Crystal  System  Theory  Remark  Result
gaseous TiCpMe  name: (cyclopentadienyl)(methyl)titanium  r2SCAN-D4//ωB97X-D3(BJ)  not checked against measurements; a ground state's spin is unsure; more diffuse functions might bind the anion more  electron affinity E(optimized neutral) − E(optimized anion) 0.46 eV; vertical photodetachment energy of the anion 0.47 eV
gaseous CH3CHFCH2  -  ωB97M-V//ωB97X-D3(BJ)  not checked against measurements  adiabatic electron affinity (optimised anion fragmented but still loosely held together) 1.77 eV
gaseous SeOF  name: fluorooxoselenium  r2SCAN-D4//ωB97X-D3(BJ)  this method's mean absolute error is over its lab check's limit  electron affinity E(optimized neutral) − E(optimized anion) 1.59 eV
gaseous SiHFCl2  name: dichlorofluorosilane  PBE0-D3(BJ)//ωB97X-D3(BJ)  this method's mean absolute error is over its lab check's limit  electron affinity E(optimized neutral) − E(optimized anion) 0.39 eV
gaseous SiH2FCl  name: chlorofluorosilane  CCSD(T)//ωB97X-D3(BJ)  the ion is at best metastable  electron affinity E(optimized neutral) − E(optimized anion) -0.27 eV
gaseous GaMe(NC4H8)  name: methyl(pyrrolidino)gallium  ωB97M-V//ωB97X-D3(BJ)  not checked against measurements  electron affinity E(optimized neutral) − E(optimized anion) 1.32 eV
gaseous Zr(SH)  name: (sulfanyl)zirconium  ωB97M-V//ωB97X-D3(BJ)  not checked against measurements; a ground state's spin is unsure; spin-contaminated; the neutral has a lower form  adiabatic electron affinity including structural rearrangement of the anion 2.67 eV
gaseous C2H5  name: ethyl radical  ωB97M-V//ωB97X-D3(BJ)  more diffuse functions might bind the anion more; the ion is at best metastable  electron affinity E(optimized neutral) − E(optimized anion) -0.24 eV
gaseous BO  name: boron monoxide  B2GP-PLYP-D3(BJ)//ωB97X-D3(BJ)  -  electron affinity E(optimized neutral) − E(optimized anion) 2.45 eV
gaseous C2HCl3  name: trichloroethylene  PBE0-D3(BJ)//ωB97X-D3(BJ)  this method's mean absolute error is over its lab check's limit  electron affinity E(optimized neutral) − E(optimized anion) 0.50 eV
gaseous Al2Cl6  name: aluminium trichloride dimer  ωB97M-V//ωB97X-D3(BJ)  not checked against measurements  adiabatic electron affinity including structural rearrangement of the anion 1.38 eV
gaseous Hf(OMe)4(OH2)  name: aquatetramethoxohafnium  PBE0-D3(BJ)//ωB97X-D3(BJ)  not checked against measurements; more diffuse functions might bind the anion more; the ion is at best metastable  electron affinity E(optimized neutral) − E(optimized anion) 0.01 eV; vertical photodetachment energy of the anion 0.21 eV
gaseous AlH(NEtMe2)  name: (ethyldimethylamine)hydridoaluminium  r2SCAN-D4//ωB97X-D3(BJ)  not checked against measurements; more diffuse functions might bind the anion more; the ion is at best metastable; a dipole-bound anion wouldn't show in this basis  adiabatic electron affinity (optimised anion fragmented but still loosely held together) -0.16 eV
gaseous C6H5Br  name: bromobenzene  PBE0-D3(BJ)//ωB97X-D3(BJ)  not checked against measurements  electron affinity E(optimized neutral) − E(optimized anion) 0.11 eV; vertical photodetachment energy of the anion 2.37 eV
gaseous ZnEt(thf)  name: ethyl(tetrahydrofuran)zinc  ωB97M-V//ωB97X-D3(BJ)  not checked against measurements  adiabatic electron affinity (optimised anion fragmented but still loosely held together) 0.83 eV
gaseous MnI(CO)4  name: tetracarbonyliodomanganese  r2SCAN-D4//ωB97X-D3(BJ)  not checked against measurements  electron affinity E(optimized neutral) − E(optimized anion) 2.74 eV
gaseous GaCl(NH3)  name: amminechlorogallium  PBE0-D3(BJ)//ωB97X-D3(BJ)  not checked against measurements; the ion is at best metastable; a dipole-bound anion wouldn't show in this basis  adiabatic electron affinity (optimised anion fragmented but still loosely held together) 0.08 eV
gaseous ZrCl(OH)3  name: chlorotrihydroxozirconium  ωB97M-V//ωB97X-D3(BJ)  not checked against measurements; the ion is at best metastable; a dipole-bound anion wouldn't show in this basis  electron affinity E(optimized neutral) − E(optimized anion) -0.03 eV
gaseous HfCp2(OH)2  name: bis(cyclopentadienyl)dihydroxohafnium  PBE0-D3(BJ)//ωB97X-D3(BJ)  not checked against measurements; more diffuse functions might bind the anion more; the ion is at best metastable  electron affinity E(optimized neutral) − E(optimized anion) -0.42 eV; vertical photodetachment energy of the anion 0.27 eV
gaseous GaO  name: gallium monoxide  B2GP-PLYP-D3(BJ)//ωB97X-D3(BJ)  -  electron affinity E(optimized neutral) − E(optimized anion) 2.75 eV
gaseous TiCpH  name: (cyclopentadienyl)hydridotitanium  ωB97M-V//ωB97X-D3(BJ)  not checked against measurements; a ground state's spin is unsure; more diffuse functions might bind the anion more  electron affinity E(optimized neutral) − E(optimized anion) 0.18 eV; vertical photodetachment energy of the anion 0.18 eV
gaseous SeF  name: selenium monofluoride  B2GP-PLYP-D3(BJ)//ωB97X-D3(BJ)  -  electron affinity E(optimized neutral) − E(optimized anion) 2.18 eV
gaseous [LiCl]2  name: lithium chloride dimer  r2SCAN-D4//ωB97X-D3(BJ)  not checked against measurements; the ion is at best metastable  adiabatic electron affinity including structural rearrangement of the anion 0.16 eV; vertical detachment energy (VDE) of the structurally rearranged anion 1.41 eV
gaseous YCl2(OH2)  name: aquadichloroyttrium  ωB97M-V//ωB97X-D3(BJ)  not checked against measurements  adiabatic electron affinity (optimised anion fragmented but still loosely held together) 0.98 eV